Formula	System	Method	Remark	Energy change on dissociation at 0 K [eV]
gas-phase reaction HNiPr₂⁺ → NiPr₂⁺ (rearranged) + H	parent molecule: diisopropylamine	ωB97M-V//ωB97X-D3(BJ)	not checked against measurements	0.82
gas-phase dissociation CuF(hfac)⁺ → CuF + hfac⁺ (rearranged)	hfac: hexafluoroacetylacetonato	ωB97M-V//ωB97X-D3(BJ)	not checked against measurements; a ground state's spin is unsure	3.07
the gas-phase dissociation WF5(NiPr2)⁻ → WF5 + NiPr2⁻	-	ωB97M-V//ωB97X-D3(BJ)	not checked against measurements	4.87
the gas-phase dissociation Y(OH)(OiPr)2⁺ → Y(OiPr)2⁺ + OH	-	ωB97M-V//ωB97X-D3(BJ)	not checked against measurements	2.08
gas-phase dissociation As(SMe)3⁻ → As(SMe)2 + SMe⁻	-	ωB97M-V//ωB97X-D3(BJ)	not checked against measurements	1.05
gas-phase dissociation Ru(CO)2(tBu-dad)⁻ → Ru(CO)2⁻ + tBu-dad	tBu-dad: 1,4-di-tert-butyl-1,4-diazabutadiene	ωB97M-V//ωB97X-D3(BJ)	not checked against measurements	3.25
gas-phase dissociation CoCp(CO)(NMe3)⁻ (in loosely held pieces) → Co(CO)(NMe3) + Cp⁻	-	ωB97M-V//ωB97X-D3(BJ)	not checked against measurements; spin-contaminated	1.59
gas-phase dissociation Ti(NHtBu)(OMe)3⁻ → Ti(NHtBu)(OMe)2⁻ + OCH3	-	ωB97M-V//ωB97X-D3(BJ)	not checked against measurements; a ground state's spin is unsure	4.45
gas-phase dissociation Cr(CO)4(SMe2)⁺ → Cr(CO)3(SMe2) + CO⁺	-	ωB97M-V//ωB97X-D3(BJ)	not checked against measurements; far from the other functionals; the double hybrid and the other functionals disagree; a ground state's spin is unsure	9.17
the gas-phase dissociation Zr(NMe2)3(OSiH3)⁻ → Zr(NMe2)3⁻ + SiH3O	-	ωB97M-V//ωB97X-D3(BJ)	not checked against measurements; the ion is at best metastable	5.48
reaction PCl₂(NiPr₂)⁺(g) → PCl₂⁺(g) + NiPr₂(g)	-	ωB97M-V//ωB97X-D3(BJ)	not checked against measurements; the ion is at best metastable	3.23
the gas-phase dissociation BBr3(NHMe2)⁺ → BBr2(NHMe2)⁺ + Br	-	ωB97M-V//ωB97X-D3(BJ)	not checked against measurements	0.44